First-principles data

Crystal	System	Functional	Result
second transition state in the aqueous cleavage of the Hf-O bond of Hf(OSiH3)2(OH)-OSiH3 (a cluster model of a silicate of Hf) by HF with H3O⁺	3 further explicit waters, etchant at 1 mol/L, its parts already together, a path on which the metal first binds the new group; at this point: H transfer	ωB97M-V/SMD//B3LYP-D4	Hf-O Wiberg bond order (bond to the leaving group) 0.45; intrinsic atomic orbital charge on the central Hf 1.77 e; intrinsic atomic orbital charge on the leaving O -0.91 e
third intermediate in the aqueous cleavage of the Hf-O bond of Hf(OSiH3)2(OH)-OSiH3 (a cluster model of a silicate of Hf) by HF2⁻	3 further explicit waters, etchant at 1 mol/L, a path on which the metal first binds the new group; at this point: with the bond whole and a new group other than water on the metal	ωB97M-V/SMD//B3LYP-D4	Hf-O Wiberg bond order (bond to the leaving group) 0.31; intrinsic atomic orbital charge on the central Hf 1.72 e; intrinsic atomic orbital charge on the leaving O -0.86 e
first transition state of H2O2-mediated Hf-O bond cleavage in the HfO2 cluster model HfF3-OHf(OH)3 in water, keeping the O-O bond of H2O2 intact	3 further explicit waters, etchant at 1 mol/L, a path on which the metal first binds the new group; at this point: Hf-O forms	ωB97M-V/SMD//B3LYP-D4	Hf-O Wiberg bond order (bond to the leaving group) 0.49; intrinsic atomic orbital charge on the central Hf 1.96 e; intrinsic atomic orbital charge on the leaving O -0.82 e; Hf-O Wiberg bond order (forming bond) 0.03